Sr2N [R-3m], spin-orbit: if heavy / r²SCAN / lowest principal resistivity ρ_min at 300 K (phonon scattering only) 5.80 micro-ohm cm / resistivity anisotropy ρ_max/ρ_min 16.20 / r2SCAN Ziman electron-phonon resistivity at 77 K, SOC-corrected where applicable 1.15 micro-ohm cm / temperature coefficient of the phonon-limited resistivity at 300 K (r2SCAN, with any spin-orbit correction) 0.385 % per K / r2SCAN Drude scattering time τ of electrons at 300 K, including any SOC correction 84.9 fs / Drude plasma frequency from r2SCAN, SOC-corrected where applicable 2.61 eV
rhombohedral LiY2MgZrN4 [R3m], spin-orbit: if heavy / r²SCAN / lowest principal resistivity ρ_min at 300 K (phonon scattering only) 34.10 micro-ohm cm / resistivity anisotropy ρ_max/ρ_min 42.18 / r2SCAN Ziman electron-phonon resistivity at 77 K, SOC-corrected where applicable 4.11 micro-ohm cm / temperature coefficient of the phonon-limited resistivity at 300 K (r2SCAN, with any spin-orbit correction) 0.437 % per K / r2SCAN Drude scattering time τ of electrons at 300 K, including any SOC correction 8.3 fs / Drude plasma frequency from r2SCAN, SOC-corrected where applicable 3.41 eV
tetragonal Mn2FeCo2 [I4/mmm] / PBEsol / lowest principal resistivity ρ_min at 300 K (phonon scattering only) 17.60 micro-ohm cm / magnitude of the mean phonon-limited current spin polarization 0.00 % / phonon-limited current spin polarization P, maximized over direction 0.00 %
monoclinic SrC3Cl [P21/m], spin-orbit: if heavy / r²SCAN / lowest principal resistivity ρ_min at 300 K (phonon scattering only) 8.31 micro-ohm cm / resistivity anisotropy ρ_max/ρ_min 130.75 / r2SCAN Ziman electron-phonon resistivity at 77 K, SOC-corrected where applicable 1.62 micro-ohm cm / temperature coefficient of the phonon-limited resistivity at 300 K (r2SCAN, with any spin-orbit correction) 0.485 % per K / r2SCAN Drude scattering time τ of electrons at 300 K, including any SOC correction 25.0 fs / Drude plasma frequency from r2SCAN, SOC-corrected where applicable 3.84 eV
tetragonal HfMn2Co4Si [P4/mmm] / PBEsol / lowest principal resistivity ρ_min at 300 K (phonon scattering only) 28.74 micro-ohm cm
tetragonal TiNbMn2Ni4Sb4 [I-4] / PBEsol / lowest principal resistivity ρ_min at 300 K (phonon scattering only) 53.62 micro-ohm cm / average phonon-limited current spin polarization -55 % / magnitude of the mean phonon-limited current spin polarization 55 % / phonon-limited current spin polarization P, maximized over direction 84 %
trigonal CaSc4B4ON2 [P-3m1], spin-orbit: if heavy / r²SCAN / lowest principal resistivity ρ_min at 300 K (phonon scattering only) 17.39 micro-ohm cm / resistivity anisotropy ρ_max/ρ_min 215.98 / r2SCAN Ziman electron-phonon resistivity at 77 K, SOC-corrected where applicable 0.83 micro-ohm cm / temperature coefficient of the phonon-limited resistivity at 300 K (r2SCAN, with any spin-orbit correction) 0.519 % per K / r2SCAN Drude scattering time τ of electrons at 300 K, including any SOC correction 18.9 fs / Drude plasma frequency from r2SCAN, SOC-corrected where applicable 3.15 eV
SrNiAl4Si2 [R-3m], spin-orbit: if heavy / r²SCAN / lowest principal resistivity ρ_min at 300 K (phonon scattering only) 22.92 micro-ohm cm / resistivity anisotropy ρ_max/ρ_min 1.79 / r2SCAN Ziman electron-phonon resistivity at 77 K, SOC-corrected where applicable 2.99 micro-ohm cm / temperature coefficient of the phonon-limited resistivity at 300 K (r2SCAN, with any spin-orbit correction) 0.391 % per K / r2SCAN Drude scattering time τ of electrons at 300 K, including any SOC correction 11.5 fs / Drude plasma frequency from r2SCAN, SOC-corrected where applicable 3.98 eV
tetragonal Na4Ag3Al10Si4 [I4/mmm], spin-orbit: if heavy / r²SCAN / lowest principal resistivity ρ_min at 300 K (phonon scattering only) 17.55 micro-ohm cm / resistivity anisotropy ρ_max/ρ_min 384.53 / r2SCAN Ziman electron-phonon resistivity at 77 K, SOC-corrected where applicable 3.73 micro-ohm cm / r2SCAN Drude scattering time τ of electrons at 300 K, including any SOC correction 14.8 fs / Drude plasma frequency from r2SCAN, SOC-corrected where applicable 3.55 eV / ρ(300 K) for 8 nm × 8 nm wire (r2SCAN, SOC-corrected where applicable) 33.2 micro-ohm cm
cubic Co3Ni12Ga [Im-3m] / PBEsol / lowest principal resistivity ρ_min at 300 K (phonon scattering only) 3.55 micro-ohm cm / average phonon-limited current spin polarization 89 % / magnitude of the mean phonon-limited current spin polarization 89 % / phonon-limited current spin polarization P, maximized over direction 89 %
orthorhombic ScIrAl [Cmcm] / r²SCAN / lowest principal resistivity ρ_min at 300 K (phonon scattering only) 15.66 micro-ohm cm / resistivity anisotropy ρ_max/ρ_min 3.91 / Ziman resistivity ρe-ph at T = 77 K (r²SCAN) 4.95 micro-ohm cm / phonon-limited temperature coefficient of resistivity α (r2SCAN, 300 K) 0.363 % per K / r2SCAN Drude scattering time τ at 300 K 8.0 fs / r2SCAN plasma frequency 4.53 eV
Sr2Y2N3 [R-3m], spin-orbit: if heavy / r²SCAN / lowest principal resistivity ρ_min at 300 K (phonon scattering only) 4.34 micro-ohm cm / resistivity anisotropy ρ_max/ρ_min 258.01 / r2SCAN Ziman electron-phonon resistivity at 77 K, SOC-corrected where applicable 0.69 micro-ohm cm / temperature coefficient of the phonon-limited resistivity at 300 K (r2SCAN, with any spin-orbit correction) 0.412 % per K / r2SCAN Drude scattering time τ of electrons at 300 K, including any SOC correction 181.9 fs / Drude plasma frequency from r2SCAN, SOC-corrected where applicable 2.04 eV
tetragonal MgZr2N3 [I4/mmm], spin-orbit: if heavy / r²SCAN / lowest principal resistivity ρ_min at 300 K (phonon scattering only) 17.04 micro-ohm cm / resistivity anisotropy ρ_max/ρ_min 1.66 / r2SCAN Ziman electron-phonon resistivity at 77 K, SOC-corrected where applicable 1.44 micro-ohm cm / temperature coefficient of the phonon-limited resistivity at 300 K (r2SCAN, with any spin-orbit correction) 0.455 % per K / r2SCAN Drude scattering time τ of electrons at 300 K, including any SOC correction 8.6 fs / Drude plasma frequency from r2SCAN, SOC-corrected where applicable 5.39 eV
tetragonal ScHfMn2Co4 [P4/mmm] / PBEsol / lowest principal resistivity ρ_min at 300 K (phonon scattering only) 12.86 micro-ohm cm / average phonon-limited current spin polarization -72 % / magnitude of the mean phonon-limited current spin polarization 72 % / phonon-limited current spin polarization P, maximized over direction 72 %
monoclinic ordered NiGe0.5Si0.5 [P21/m] / r²SCAN / lowest principal resistivity ρ_min at 300 K (phonon scattering only) 9.77 micro-ohm cm
hexagonal FePd3 [P63/mmc] / PBEsol / lowest principal resistivity ρ_min at 300 K (phonon scattering only) 4.05 micro-ohm cm / average phonon-limited current spin polarization 93 % / magnitude of the mean phonon-limited current spin polarization 93 % / phonon-limited current spin polarization P, maximized over direction 96 %